First-principles data

| formula | space group | case | theory | remark | result |
|---|---|---|---|---|---|
| PbSnSeTe | P4/mmm | +3.6% shear deformation between [110] and [001] | DFT-PBEsol | - | E(ε) − E(0) 1.909 meV per atom; shear stress τ 0.565 GPa |
| TaNb<sub>4</sub>C<sub>5</sub> | P-6m2 | lattice parameters set to TaNb<sub>4</sub>N<sub>5</sub> values | DFT-PBE | - | mean nearest-neighbour distance 2.234 Å; mean C-site bond distance (CN = 6) 2.235 Å |
| MoWSSe<sub>3</sub> | P3m1 | -1.5% strain applied along the [0001] axis | DFT (LDA) | doubtful | electron effective mass m* 0.55 mₑ |
| MoWO5 | I4mm | at 10 GPa | DFT (r2SCAN) | - | mean density of states in a window of roughly ±0.2 eV centred on E<sub>F</sub> 0.379 states/eV per atom |
| Cd<sub>3</sub>SSe<sub>2</sub> | Cm | - | Stillinger-Weber (force field) | - | V/N 27 Å3/atom |
| TiMoN | Fdd2 | - | DFT-PBEsol | - | ρ 7.400 g cm⁻³; mean nearest-neighbour distance 2.037 Å |
| TiAgAl2 | R3m | on the lattice of TiCuAl2 | DFT-PBE | - | ρλ product along [001] 28.54 10⁻¹⁶ Ω m² |
| Mg<sub>6</sub>CdZnO<sub>8</sub> | P4/mmm | +1% strain applied along the [001] axis | DFT-PBEsol | - | mean strain normal to the load axis -0.274 % |
| Sb<sub>2</sub>Se<sub>2</sub>Te | - | two-dimensional crystal | GLLB-SC | - | calculated E<sub>g</sub> 1.5 eV |
| YLuO<sub>3</sub> | P3m1 | ordering with P3m1 symmetry, 50% of pairs unlike | HSEsol | doubtful: it includes the strain energy of another functional's geometry | total energy minus that of the P3m1 configuration in which 33% of pairs are unlike -0.897 meV per atom |
| Fe5Co4Pd | P4/m | - | DFT-PBE | - | mean density of states in a window of roughly ±0.2 eV centred on E<sub>F</sub> 0.907 states/eV per atom; near-E<sub>F</sub> spin polarization -69.11 %; maximum site-projected spin moment 2.778 μB |
| Mg<sub>3</sub>CdZn<sub>2</sub>O<sub>6</sub> | P3m1 | - | PBE0@PBE | - | calculated minimum vertical band gap 3.201 eV |